DFT results

[SevenNet-l3i5+D3(BJ) (machine-learned potential)] Si7CGe6 [R3, #146], neutral F interstitial defect, 28-atom cell, from the pure elements: energy of formation = -2.09 eV
[LDA] BaSrPtZn [R3m, #160], neutral antisite Ba on the Sr sublattice, 28-atom cell, from the pure elements (remark: doubtful: it includes the strain energy of another functional's geometry): energy of formation = 0.00 eV
[PBEsol] ordered TiTa0.5Nb0.5C2 [Pmmm, #47], neutral Nb vacancy defect, 32-atom cell, from the pure elements: energy of formation = 6.83 eV
[vdW-DF2] cesium hexachloroselenate(IV) [Fm-3m, #225], neutral Se interstitial, 36-atom cell, from the pure elements (remark: doubtful: it includes the strain energy of another functional's geometry): energy of formation = 1.27 eV
[HSE06] ordered Sr2PCl0.5Br0.5 [P2/m, #10], neutral P vacancy defect (site 2 of 2), 32-atom cell, from the pure elements (remark: doubtful: it includes the strain energy of another functional's geometry): energy of formation = 4.19 eV
[HSE06] HfVPd3Te10 [P1, #1], neutral Te vacancy defect (site 9 of 10), 30-atom cell, from the pure elements (remark: doubtful: it includes the strain energy of another functional's geometry): energy of formation = 1.29 eV
[LDA] In6NPAs4 [Pm, #6], neutral As vacancy defect (site 2 of 4), 24-atom cell, from the pure elements (remark: doubtful: it includes the strain energy of another functional's geometry): energy of formation = 2.19 eV
[r²SCAN+D4+SOC] FrRbSb3 [Fmmm], neutral Rb-on-Fr antisite, 30-atom cell, from the pure elements: energy of formation = 0.09 eV
[r²SCAN+SOC] Ta5Cu4Ge4 [P-1, #2], neutral antisite Ta on the Cu sublattice, 26-atom cell, from the pure elements (remark: doubtful: it includes the strain energy of another functional's geometry): energy of formation = 1.40 eV
[PBEsol] Nb4AuZnC2 [P-6m2, #187], neutral antisite Nb on the Au sublattice, 32-atom cell, from the pure elements: energy of formation = 0.60 eV
[SevenNet-l3i5 (machine-learned potential)] Cu5Si [Cm], neutral Si-on-Cu antisite (site 3 of 5), 36-atom cell, Cu-rich: energy of formation = 0.07 eV
[r²SCAN+D3(BJ)-ATM] RbBe4As3 [P4/mmm, #123], neutral As vacancy defect (8-fold site), 64-atom cell, from the pure elements (remark: doubtful): energy of formation = 3.23 eV